Calculated properties

formula	symmetry	case	theory	remark	result
Cs2AgCl3	No. 62	neutral V_Cl (site 1 of 3), 48-site supercell, all Δμ = 0 relative to the elemental phases	r²SCAN	-	defect formation energy 3.90 eV
HfZr2S2Te4	No. 8	-	MACE-MPA-0 (machine-learned potential)	doubtful: it includes the strain energy of another functional's geometry	formation energy -1.09 eV atom⁻¹
(110)-oriented TiIrCuAl surface	No. 216	8.5 Å thick	HSE06	-	workfunction 4.33 eV
HfZr4NbN6	P3m1	Se substituting for N (site 6 of 6), 1 in 18	HSE06	-	ΔE_sub 3.23 eV
Al6P2As3Sb	No. 156	neutral V_Al (site 5 of 6), 48-site supercell, all Δμ = 0 relative to the elemental phases	MS0	doubtful: it includes the strain energy of another functional's geometry	defect formation energy 3.91 eV
MgTi5Ni6	C2/m	-	HSE06	-	density of states within about 0.4 eV of the Fermi energy 0.580 states/eV per atom
MoRh2	No. 63	neutral V_Rh (next to 6 Mo and 6 Rh), Rh-rich limit, 36-atom supercell	HSE06	doubtful: it includes the strain energy of another functional's geometry	defect formation energy 3.07 eV
(100)-oriented Ag13In2 surface	No. 2	9.9 Å thick	HSE06	-	calculated bandgap 0.00 eV
CrGaB2O6	No. 148	Si_B, on 1 of 8 sublattice sites	DD-r2SCANH	-	calculated largest energy gap near the Fermi level 2.308 eV; calculated gap between the highest occupied and lowest unoccupied levels 1.192 eV; total magnetization of the cell 13 μB; largest on-site spin moment 3.709 μB
VIr7	Fm-3m	neutral N interstitial, 32-atom cell, Ir-rich	LDA	doubtful: it includes the strain energy of another functional's geometry	defect formation energy 0.66 eV
Mg6Ga5N	No. 167	neutral V_Ga (10-fold site), 24 atoms per supercell	r²SCAN	-	density of states within about 0.4 eV of the Fermi energy 0.213 states/eV per atom
TiBr2	No. 12	-	r2SCAN+D3(BJ)	-	mean layer spacing 6.686 Å
(10-10)-oriented Mg2Ni3P surface	No. 194	8.5 Å thick	BEEF-vdW	-	workfunction 4.20 eV
Sc8Te	No. 189	neutral V_Sc (11-fold site), Sc-rich limit, 27-atom supercell	r²SCAN	-	defect formation energy 1.99 eV
Sc2HfPd3Ge3	Amm2	(010) surface, 5.8 Å film	r2SCAN+D3(BJ)	-	surface formation energy 2.14 J/m^2
In6AlP5Sb2	No. 1	neutral P_i, 28 atoms per supercell	HSE06	-	calculated largest energy gap near the Fermi level 0.274 eV; calculated gap between the highest occupied and lowest unoccupied levels 0.000 eV
Pt2GeSi2	P21/m	-	r²SCAN	-	density of states within about 0.2 eV of the Fermi energy 0.296 states/eV per atom
Hf4ZrS8Te2	-	neutral Zr_Hf (5-fold site) in a sheet, 30-site supercell, all Δμ = 0 relative to the elemental phases	r²SCAN	-	defect formation energy -0.03 eV
(100)-oriented Fe3Pt4Ni2 surface	No. 12	7.8 Å thick	PBEsol	-	magnetic moment per atom 1.29 μ_B/atom
Bi2S2Se	Immm	(100) surface, 12.2 Å film	LDA	-	ionization potential 5.35 eV
NbCuAl	I4mm	(100) surface, 5.7 Å film	HSE06	-	calculated bandgap 0.00 eV
Nb5Ir4Pd	P4/mmm	-	SOGGA	-	calculated bandgap 0.00 eV
MoWO6	P4mm	-	PET-OMat-S (machine-learned potential)	-	highest zone-center phonon frequency of the computed cell 962.6 cm-1
(010)-oriented Sc4BBrCl4 surface	No. 12	7.1 Å thick	HSE06	doubtful	calculated lowest direct bandgap 0.343 eV